{"formula": "V_O–H complex near the a-HfO2/a-SiO2 interface", "case": "1.2 Å from interface 1 on the amorphous HfO2 side", "xc": "TASK", "remark": "one site in one model; shallow levels aren't counted; the passivant doesn't stay bonded at the defect; includes a wider rearrangement of the stack; its rebonding leaves an atom further out short of a bond; its depth differs with its charge", "energetically favored charge state with the Fermi level at the top of the valence band of amorphous HfO2 [e]": 3, "equilibrium charge state at E_F = E_C in a-HfO2 [e]": -1}
{"formula": "low-density a-InGaZnO4 (ρ = 4.75 g/cm³)", "case": "O atom (neighbours In at 2.09 Å (which has 5 O), In at 2.12 Å (5 O), In at 2.15 Å (4 O); 2.46 Å from the defect) at an O vacancy (charge 0; the missing O was bonded to 3 In; nearest metals In at 1.7 Å, In at 1.9 Å, In at 2.0 Å, Zn at 3.1 Å and Zn at 3.4 Å)", "xc": "LAK on r2SCAN geometries", "remark": "such values missed their lab check; a learned potential made the glass", "¹⁷O quadrupole coupling constant (C_Q) [MHz]": 3.63, "asymmetry parameter η of the electric field gradient tensor": 0.66}
{"formula": "HfO2/nitrided SiO2 on Si(001)", "case": "O atom (bonded to 2 Si at 1.62 to 1.72 Å with an angle of 151°; 1.7 Å from the defect's centre; 0.2 Å into the amorphous SiO2 from the Si/SiO2 interface at the channel's upper face) at a Si dangling bond (backed by two Si and one O) (charge -1; at the Si/SiO2 interface at the channel's upper face) in a stack", "xc": "r2SCAN ΔSCF on HSE06 geometries", "remark": "atoms' shifts narrowly missed their lab check; one small model of the interface", "O 1s core-level shift relative to the mean binding energy inside the defect-free amorphous SiO2 on the channel's upper face [eV]": -1.86}
{"formula": "dissociative electron attachment to gas-phase Au(N2) giving Au⁻ + N2", "xc": "r2SCAN-D4//ωB97X-D3(BJ)", "remark": "not checked against measurements", "0 K thermochemical limit for the reaction [eV]": -2.22}
{"formula": "orthorhombic titanium disilicide (TiSi2)", "sg": "No. 70", "case": "free-standing (001) nanofilm (thickness 0.85 nm), 4-atomic-layer slab, current in the [1-10] direction at 300 K, axes chosen so that a < b < c", "xc": "r²SCAN", "remark": "not checked against measurements", "G_ball/W [G₀/nm]": 6.77, "Sharvin conductance per unit area [×10¹⁵ S/m²]": 0.616, "Sharvin conductance per unit area relative to the bulk value": 0.990, "σ/σ_bulk in the constant relaxation time approximation with τ = τ_bulk": 0.588}
{"formula": "orthorhombic BaIrIn4", "sg": "No. 51", "case": "structure optimized with r2SCAN, axes chosen so that a > c > b", "xc": "PBEsol + Boltzmann transport with a constant mean free path", "remark": "the same calculation in r2SCAN missed its lab check", "single-band carrier concentration at 295 K from the absolute value of the mean R_H [×10²² cm⁻³]": 0.545, "Hall mobility per nanometre of carrier mean free path (T = 295 K) [cm² V⁻¹ s⁻¹]": 4.14}
{"formula": "dissociation of adsorbed AlF2I into adsorbed AlF2 and an adsorbed I atom on Al-terminated γ-TiAl(110)", "xc": "rev-vdW-DF2", "remark": "this method missed its lab check; the top lies below the separated reactants or products", "forward activation barrier from the adsorbed reactant [eV]": 0.24, "E_TS relative to the gas-phase reactant [eV]": -2.04}
{"formula": "reaction cyclo[C(CHCH2)CCHCHCH]* → cyclo[C(CH)CCHCHCH]* + CH2* on Si-terminated IrSi(011) (axes b < a < c)", "xc": "rev-vdW-DF2", "remark": "not checked against measurements", "reaction energy with each species adsorbed separately [eV]": 0.47}
{"formula": "interstitial O atom in the vicinity of the a-SiO2/a-InGaZnO4 interface", "case": "amorphous InGaZnO4 side of interface no. 2, distance 6.2 Å, bonding environment (1 In, 1 O, 1 Zn) for q = +2 and (2 Ga, 1 In, 1 Zn) for q = -2", "xc": "TASK", "remark": "one site in one model; a metastable level in HSE06; the glass itself may hold the carrier; the defect moves or rebonds away from this site; the same calculation in HSE06 missed its lab check", "(+1/0) charge transition level above the VBM of amorphous InGaZnO4 [eV]": 0.24}
{"formula": "gaseous [AgBr]2", "xc": "PBE0-D3(BJ)", "Ag-L bond length (L bound through Br) [Å]": 2.596, "q(Ag) of the central atom, IAO [e]": 0.59, "net atomic charge of the central silver atom by Bader partitioning [e]": 0.50, "distance between the two central atoms [Å]": 2.785}
{"formula": "bare (100) face of TiN", "case": "(benzene)(1,3-cyclohexadiene)ruthenium adsorbed on a full inhibitor layer of butanethiol (bound by BuSH → C4H9S* + ½ H2; 5.6 per nm²), lateral cell area: 1.78 nm²", "xc": "rev-vdW-DF2//r2SCAN+rVV10", "remark": "not checked against measurements; its electronic state is in doubt; the reference layer relaxed to a lower form", "molecular E_ads, negative for exothermic adsorption [eV]": -0.41}
{"formula": "reaction Ru(acac)3(g) + 15/2 H2(g) → Ru(s) + 6 CO(g) + 9 CH4(g)", "case": "acac: acetylacetonate", "xc": "ωB97M-V with measured sublimation enthalpies", "remark": "this method missed its lab check", "ΔH_rxn(298 K) [eV]": -3.06}
{"formula": "an O vacancy in amorphous In-Ga-Zn oxide (In:Ga:Zn = 3:1:2)", "case": "168-atom sample no. 6", "xc": "HSE06 + transition-state theory with r2SCAN prefactors", "remark": "a learned potential made the glass; not checked against measurements; corrected for the glass's own relaxation; a lower path may be missing", "log10 of the effective defect diffusivity in cm²/s at 200 °C, Fermi level at the conduction band minimum, including trapping at charge 0": -16.4}
{"formula": "gaseous Sn(CH2Ph)Cl3", "case": "name: (benzyl)trichlorotin", "xc": "ωB97M-V without VV10//ωB97X-D3(BJ)", "permanent electric dipole moment [D]": 3.39}
{"formula": "(2×1)-reconstructed Si(100) carrying one H on every dimer atom", "case": "etch step H2O2(g) → H2O (near the surface, with no covalent bond to it) + O (on its neighbour Ge and a further Si), with the surface's Ge-Si parted (the first reaction of H2O2 near the Si-Ge back bond of (*Ge)(*Si)(*SiH)SiH; Ge in place of one of the site's Si neighbours), lateral cell area of 1.18 nm²", "xc": "transition-state theory on HSE06-D3(BJ)//r2SCAN+rVV10", "remark": "r2SCAN+rVV10 missed its lab check on barriers; another bond may react more easily", "log10 r (r in s⁻¹ per free site) from the gas phase at 1 Torr, 25 °C": -13.1, "log10 r (r in s⁻¹ per free site) from the gas phase at 1 Torr, 250 °C": -6.5, "log10 r (r in s⁻¹ per free site) from the gas phase at 1 Torr, 600 °C": -2.8, "log10 of the surface reaction rate constant in s⁻¹ at 25 °C, from the adsorbed state": -6.8, "log10 of the surface reaction rate constant in s⁻¹ at 250 °C, from the adsorbed state": 1.2}
{"formula": "the reaction CHNC(CH3)NC* → CH3CNCH* + CN* on Ir(111)", "xc": "rev-vdW-DF2", "d_TS(N-C), breaking bond [Å]": 2.05, "ν_imag of the transition state (magnitude, slab frozen) [1/cm]": 354, "Bader charge on the adsorbate in the transition state (net) [e]": -0.60, "ZPE correction to E_a,fwd [eV]": -0.09}